First-principles data

## acetylacetone (enol) adsorbed on bare diamond(100), with symmetric dimers (2×1), coverage 0.99 per nm², reacted: split into C5H7O2 (on C) and H (on C), 1 O-H bond opened and 1 C-O bond formed
ωB97M-V//r²SCAN+rVV10 results
remark: the same calculation in r2SCAN+rVV10 missed its lab check; other products may be lower
reactive adsorption energy from the gas (negative if exothermic): -6.59 eV

## Ge4SeS3 [P-1], interstitial Cr, an ordered alloy
r²SCAN+rVV10 results
remark: a lower state may be missing
Cr site-projected magnetic moment inside the PAW augmentation sphere, defect charge +2: 3.16 μ_B
Cr site-projected magnetic moment inside the PAW augmentation sphere, defect charge +1: 3.49 μ_B
Cr site-projected magnetic moment inside the PAW augmentation sphere, defect charge 0: 3.14 μ_B
Cr site-projected magnetic moment inside the PAW augmentation sphere, defect charge -1: 2.89 μ_B

## VN (vanadium nitride) [P-6m2], Nb replacing vanadium (Nb_V)
DFT-r2SCAN results
Bader charge on Nb: 1.80 e
μ(Nb): 0 μ_B
Ω_rel: 5.4 Å3
minimum Nb-N distance: 2.11 angstrom
minimum Nb-V distance: 2.67 angstrom

## ferroelectric orthorhombic HfO2, defect pair of Al replacing Hf and N replacing O (AlHf–NO), charge +1, spin 1/2, on the O site with 3 Hf at a mean 2.10 Å, about C1 symmetry, nucleus: N with 1 O at 1.41 Å, 1 Al at 1.93 Å and 1 Hf at 2.34 Å, part of the defect and with the most spin
DFT-HSE06 results
remark: the electron may be partly the host's own
local p-channel spin population (PAW-sphere projection): 0.549 electrons

## Si vacancy with added 3 H near the interface of pseudomorphic Si0.75Ge0.25 on Si(001), 3.4 Å into the Si from interface 1
DFT-HSE06 results
remark: one site in one model
M_tot (spin) for charge state -1: 0.00 μ_B

## clean C54-TiSi2(001), Ti atom (bonded to 4 N, and to 2 Si of the surface) of intact adsorbed Ti(NMe2)4, coverage 0.64 per nm²
RPBE ΔSCF on r²SCAN+rVV10 geometries results
remark: its lab check passed, but had no case like this; the thin slab distorts; the surface is metastable, as it has a lower form; partly dissociated, with a bond stretched by over 18%; less sure for a transition metal in a compound
Ti 2p3/2 core-level shift with respect to the substrate line: 1.59 eV

## AlN(0001), with three F for every four top Al atoms, after replacing 6.0 N per nm² by 3 F each, reaction N(surface) + 3/2 F2(g) → 3 F(surface) + 1/2 N2(g), 1.00 nm² cell
HSE06//r²SCAN+rVV10 results
remark: not checked against measurements; a rebuilt layer, which a real surface needn't reach; the polar slab has an unscreened field
mean ΔE_rxn from zero up to this coverage: -11.50 eV

## ligand substitution reaction of [Cu(H2O)6]²⁺ with C6H6NO6³⁻ that produces [Cu(C6H6NO6)(H2O)2]⁻ and 4 H2O in aqueous medium, ligand, in any protonation state: nitrilotriacetate
r²SCAN-D4/SMD//B3LYP-D4 with no outer waters results
remark: the same calculation in ωB97M-V/SMD missed its lab check; the method's mean absolute error on like measurements is 10.1 log units
log10 of the stability constant at 25 °C: 36.5

## 4H-SiC [P63mc], O on C's site next to interstitial H, 4H polytype, charge -1, on the C site with 4 Si at 1.89 Å, atom: Si with 1 H at 1.63 Å, 1 O at 1.70 Å and 3 C at 1.86 to 1.94 Å, 1.6 Å from the defect
DFT-r2SCAN results
net Bader charge on Si in the ground state: 2.84 e
Δq_Bader(Si) relative to the pristine bulk: 0.11 e

## a bilayer of PtSSe (Se-Pt-S from the bottom) on PtSSe (S-Pt-Se from the bottom) in AbC AbC stacking, sites lettered from the bottom, anions in capitals
r²SCAN+rVV10 results
remark: not checked against measurements
highest valence-band energy minus the top-side vacuum energy, at 0.25 of the way from the Γ point to the K point: -6.348 eV
fraction of the VBM state localized on layer 1 from the bottom: 50 %
fraction of the VBM state localized on layer 2 from the bottom: 50 %
EC − E_vac (vacuum above, CBM at k = Γ + 0.50(M − Γ)): -5.110 eV
CBM weight on layer 1 from the bottom: 50 %
CBM weight on layer 2 from the bottom: 50 %

## diamond cubic Si [Fd-3m], defect pair of a substitutional Al atom and a substitutional Au atom (AlSi–AuSi), charge 0, spin 1, about C3v symmetry, nucleus: Si with 4 Si at 2.36 to 2.37 Å, 5.78 Å from the atom with the most spin, mean of 3 alike
r²SCAN on HSE06 geometries results
remark: the ground state is unsure; the isotropic part lacks core polarization
A_iso(²⁹Si): -6.33 MHz
axial spin-dipolar term b of the ²⁹Si A-tensor (A∥ = a_iso + 2b): -1.49 MHz

## a-InGaZnO4 with 6.9 surface OH sites per nm², band of the symmetric N-C stretch of CH2 bonded to C and N (mixed with the C-C stretch of CH3 bonded to C; rock of CH3 bonded to C; the higher in wavenumber of 2 such; one mode per cell) at the reacting site before the step O-SiH2(NEt2)* + H2O → O-SiH2(OH)* + HNEt2 (earlier: SiH2(NEt2)2 binds at O-H and loses NEt2 as HNEt2), 1.2 nm² cell
DFT-PBEsol results
remark: not checked against measurements; one small patch, and a learned potential made the glass
IR intensity per cell with the field normal to the surface: 13 km/mol

## Ge(111) with a monolayer of H (one on each outermost Ge atom), etch step (*Ge)3GeCl + Cl2(g) → (*Ge)2GeCl2 + *GeCl (Cl2 breaking the Ge-Ge back bond), 1.25 nm² cell
HSE06-D3(BJ)//r²SCAN+rVV10 results
remark: not checked against measurements
reactant adsorption energy (negative if bound): -0.28 eV

## aqueous [Ta(C5H8NO4)(OH)4(H2O)] complex, octahedral, singlet, ligand bound by 1 carboxyl O, protonated at amine N; ligand, in any protonation state: L-glutamate
B3LYP-D4/C-PCM with no outer waters results
Ta–O(carboxyl) bond length: 2.025 angstrom
shortest distance from Ta to a coordinated hydroxide oxygen: 1.922 angstrom
greatest tantalum–oxygen distance to coordinated OH⁻: 1.996 angstrom
Ta–O(water) bond distance: 2.238 angstrom

## α-cristobalite SiO2(101) with a single-silanol density of 4.9 nm⁻², band of the O-H stretch of OH bonded to Si (one mode per cell) at the reacting site after the step O-HfCl3* + H2O2 → O-HfCl2(OOH)* + HCl (earlier: HfCl4 binds at O-H and loses Cl as HCl), 1.6 nm² cell
rev-vdW-DF2 results
remark: not checked against measurements; the product may have lower forms
IR intensity per cell with the field normal to the surface: 2.7 km/mol

## decomposition of adsorbed Co(CH3C(O)CC(CH3)O)(acac) to adsorbed Co(acac) and CH3C(O)CC(CH3)O fragments on CoSi2(110) with Co/Si termination, acac: acetylacetonate
rev-vdW-DF2 results
remark: this method puts whole depositions too far uphill; the surface itself rearranges
reaction energy with each species adsorbed separately: -1.98 eV

## clean W(110) surface, surface W atom (bonded to H and 10 W, and to C of the adsorbate; level with the adsorbate-free surface's top heavy atom; one of 2 alike) beside the adsorbed product of the step GaMe3 → GaMe2* + Me*, coverage 0.88 per nm²
r²SCAN ΔSCF on r²SCAN+rVV10 geometries results
remark: its lab check passed, but had no case like this; the product may have lower forms
binding energy of the W 4f7/2 photoemission line (zero at the Fermi level, calibrated using one measured line): 31.24 eV
W 4f7/2 core-level shift with respect to the substrate line: -0.15 eV
initial-state contribution to the W 4f7/2 core-level shift relative to the substrate peak: 0.01 eV
relaxation contribution to the W 4f7/2 chemical shift with respect to the substrate peak: -0.16 eV

## Y(C6H5O2)(H2O)6²⁺ (aq), dodecahedral, singlet, ligand bound by 1 phenolic O and 1 phenolic OH, protonated at coordinated phenolic O; ligand, in any protonation state: catecholate
B3LYP-D4/C-PCM with no outer waters results
highest harmonic frequency: 3841 cm-1

## Mo(110)-(2×1)-O (θ = 1/2, 3-fold hollow sites), C atom (in C9H21O3Ti; bonded to 3 H and C; one of 6 alike) of reacted Ti(OiPr)4 (split into C9H21O3Ti (on Mo and O) and C3H7O (on Mo)), coverage 0.55 per nm²
r²SCAN on r²SCAN+rVV10 geometries results
remark: other products may be lower
net Bader charge of the carbon atom in the ground state: -0.01 e
Bader charge of C with the core hole (hole charge included): -1.08 e
number of electrons gained by the adsorbate on core-hole formation from Bader analysis, which overestimates the charge transfer: 0.36
spread of initial-state C 1s binding-energy shifts over like sites (maximum minus minimum): 0.24 eV

## BiSbTe3 [P2/m], C replacing Te (CTe), an ordered alloy, on the 1a site with 4 Sb + 2 Bi neighbours at a mean 3.21 Å
HSE06 + a hydrogenic model with r²SCAN's band mass results
remark: an unsure finite-size correction; spin-orbit coupling matters here, and is left out; this method missed its lab check
charge-state transition level (0/−) referenced to the VBM: 0.00 eV
charge-state transition level (0/−) under the CBM: 0.63 eV
charge-state transition level (−/2−) referenced to the VBM: 0.00 eV
charge-state transition level (−/2−) under the CBM: 0.63 eV

## fcc Cu Σ13 (510)[001] symmetric tilt grain boundary containing P, one solute atom per 0.98 nm²
RPBE results
remark: the same calculation in r2SCAN missed its lab check
impurity segregation energy from substitutional solution in bulk copper, energetically most favourable site (negative if bound): -0.69 eV

## SiHCl3/Si-terminated Mo3Si(110) with an I precoverage of 5.9 nm⁻², 1.35 nm² cell
rev-vdW-DF2 results
remark: this method missed its lab check on clean surfaces
adsorbate binding energy (negative = attractive): -0.30 eV

## In-Ga-Zn oxide (amorphous, 1:3:6 metal atomic ratio), O atom (bonded to 1 In, 1 Ga and 1 Zn; 3.79 Å from the defect) at an O vacancy holding two H (charge +2; as one H on metal and a hydroxyl; the missing O was bonded to 2 Ga and 1 Zn; nearest metals Ga at 1.8 Å, Ga at 1.9 Å, Zn at 2.6 Å, Zn at 3.2 Å and Ga at 3.4 Å)
LAK on r²SCAN geometries results
remark: such values missed their lab check; a learned potential made the glass
¹⁷O quadrupolar coupling constant C_Q: 3.38 MHz

## Cu2O(111), initially unterminated, after 7.3 O/nm² were exchanged for 2 Cl each, 1.24 nm² cell
r²SCAN+rVV10 results
remark: a rebuilt layer, which a real surface needn't reach
valence band maximum of the slab's upper half relative to vacuum: -5.86 eV
E_LUMO − E_vac for the upper half of the slab: -5.59 eV